Q: What does r2SCAN give for the Bi-P pair (Bi$_{Ge}$–P$_{Ge}$) in diamond-cubic Ge (at the experimental lattice parameters, charge state 0)?
A: The average Bader charge of 3 Ge atoms 2.6 Å from the defect center is 0.15 e, the average Bader charge of 3 Ge atoms 3.9 Å from the defect center is -0.05 e, the average Bader charge of 2 Ge atoms 4.0 Å from the defect center is 0.00 e, the average Bader charge of 3 Ge atoms 4.3 Å from the defect center is 0.03 e, the average Bader charge of 3 Ge atoms 4.9 Å from the defect center is 0.01 e and the average Bader charge of 3 Ge atoms 6.4 Å from the defect center is -0.02 e.